[r2SCAN+rVV10] MnZrTe4 in #164, using the TiMnTe4 cell parameters: mean distance to the closest neighbouring atom = 2.783 Å, mean bond length between the Zr site and its 6 nearest neighbours = 2.879 Å
[DFT (r2SCAN)] AlB2-type TiB2 in #191, under +2.25% shear between [1-100] and [11-20]: mean distance to the closest neighbouring atom = 1.943 Å, smallest first-neighbour distance of titanium = 2.362 Å, maximum distance from Ti to its first-shell neighbors = 2.389 Å
[DFT (r2SCAN)] Cd3Pt4Mn in #47, using the MnPt4Zn3 cell parameters: mean distance to the closest neighbouring atom = 2.647 Å, mean bond length between the Cd site and its 12 nearest neighbours = 2.747 Å
[hybrid DFT (HSE06)] NbTlAg2O4 in #121, using the Na2TlNbO4 cell parameters: mean distance to the closest neighbouring atom = 2.094 Å, mean bond length between the Ag site and its 4 nearest neighbours = 2.335 Å
[DFT (r2SCAN)] BaAuP in P-6m2, +1.5% uniaxial strain along [0001], other dimensions held: mean distance to the closest neighbouring atom = 2.847 Å, smallest first-neighbour distance of phosphorus = 2.549 Å, maximum distance from P to its first-shell neighbors = 2.550 Å
[DFT (r2SCAN)] SnCaAg2O4 in #10, using the K2CaSnO4 cell parameters: mean distance to the closest neighbouring atom = 2.286 Å, mean bond length between the Ag site and its 6 nearest neighbours = 2.734 Å
[r2SCAN+rVV10] 1T-CrTe2, using the NbTe2 cell parameters: mean distance to the closest neighbouring atom = 2.702 Å, mean bond length between the Cr site and its 6 nearest neighbours = 2.702 Å
[DFT (r2SCAN)] Ni3Fe4 in #139, uniaxial [001] strain of -3.6%, laterally clamped: mean distance to the closest neighbouring atom = 2.450 Å, smallest first-neighbour distance of nickel = 2.429 Å, maximum distance from Ni to its first-shell neighbors = 2.491 Å